RPBE-D3//r²SCAN+rVV10 predicts that Ti(OiPr)4 adsorbed on fluorinated rutile TiO2(110), with 5.2 terminal F and 5.2 bridging F per nm² (coverage 0.65 per nm², reacted: split into TiC9H21O3 (on F) and C3H7O (on Ti), 1 Ti-O bond opened) (remark: not checked against measurements; depends on the slab's thickness; the surface is metastable, as it has a lower form; other products may be lower) has a reactive adsorption energy from the gas (negative if exothermic) of -1.57 eV.

ωB97M-V//r²SCAN+rVV10 gives Si2Cl6 adsorbed on hydroxylated wurtzite ZnO(0001), with 5.6 bridging OH per nm² (coverage 0.92 per nm², reacted: split into Si2Cl5 (on O) and Cl (on Zn), 1 Si-Cl bond opened) (remark: not checked against measurements; the slab has an unscreened polarization field; other products may be lower) a reactive adsorption energy from the gas (negative if exothermic) of -3.80 eV.

RPBE-D3//r²SCAN+rVV10 predicts that HBr adsorbed on the bare a-Al2O3 surface (a = amorphous) (coverage 0.90 per nm², reacted: split into Br (on Al) and H (on O), 1 Br-H bond opened) (remark: not checked against measurements; one small patch, and a learned potential made the glass; other products may be lower) has a reactive adsorption energy from the gas (negative if exothermic) of -2.17 eV.

r²SCAN+rVV10 predicts that adsorbed O3 on clean InAs(110) (coverage 0.64 per nm², reacted: split into O2 (on As and In) and O (on As and In), 1 O-O bond opened) (remark: this method missed its lab check; other products may be lower) has a reactive adsorption energy from the gas (negative if exothermic) of -4.59 eV.